Computed values

calcite-type ScBO3 (R-3c) by B3LYP → calculated VBM–CBM gap 6.39 eV
AuMn (Pm-3m), neutral antisite Mn on the Au sublattice, 32-atom cell by GGA-PBEsol → DOS near E_F (about ±0.4 eV) 0.669 states/eV per atom, spin polarization around the Fermi energy -10.95 %, net μ_spin per cell 3.928 Bohr magnetons, maximum local spin moment 3.769 Bohr magnetons
In2S3 (R-3c), Hg atom occupying an In lattice site, 1 in 12 by PW91 (remark: doubtful: it includes the strain energy of another functional's geometry) → substitution energy 1.90 eV
GeSi3 (P2/m), (0 0 1)-oriented surface, 13.4 Å film, hydrogen-capped by GGA-PBE → ionization energy 4.31 eV
Li4SrPb3N4 (I-42m) by revTPSS (remark: doubtful: it includes the strain energy of another functional's geometry) → ΔH_mix relative to LiSrN (P42/mmc) and LiPbN (P42/mmc) 1.829 meV/atom
SnGeO4 (Cmmm), (0 1 0)-oriented surface, 9.8 Å film by GGA-PBEsol → electron affinity 6.25 eV
HfTi5N6 (P2/m) by LAK → DOS near E_F (about ±0.4 eV) 0.394 states/eV per atom
Zr3CN (R3c) by DFT-LDA → DOS near E_F (about ±0.4 eV) 0.616 states/eV per atom